First-principles data

Crystal & Symmetry & Case & Theory & Remark & Result \\
\hline
the gas-phase dissociative ionization e⁻ + LaCp2H → LaCpH⁺ + Cp + 2 e⁻ & - & - & ωB97M-V//ωB97X-D3(BJ) & not checked against measurements & 0 K thermochemical threshold energy 9.35 eV \\
cubic Cu & Fm-3m & Be diffusing by the vacancy mechanism, occupying the Cu lattice site, associated with a missing Cu atom & PBEsol on r2SCAN geometries & not checked against measurements & migration energy for three-dimensional diffusion 0.66 eV; E_saddle,max (solute hops) − E_min (solute–vacancy pair) 0.61 eV; impurity–vacancy binding energy (positive if attractive) 0.03 eV \\
otherwise clean InP(110) & - & reaction CH3* → CH2* + H* (decomposition of an adsorbed fragment; the group's H moves to a surface P atom that is three or more bonds from its site, and its C atom bonds to a surface In atom that is two bonds from its site) at two bonded surface atoms (In-CH3 and P-H), 1.47 nm² cell & rev-vdW-DF2//r2SCAN+rVV10 & r2SCAN+rVV10 missed its lab check on barriers & ΔE‡ 2.71 eV; reverse activation energy 0.88 eV \\
Ta2AlC & P63/mmc & Na migration by the interstitial mechanism & r²SCAN & - & Na magnetic moment in the lowest-energy configuration 0 μB; relaxation volume Ω_rel of the lowest-energy state 15.6 Å³; shortest Na–Al interatomic distance in the most stable configuration 2.29 Å; shortest Na–Ta interatomic distance in the most stable configuration 2.62 Å \\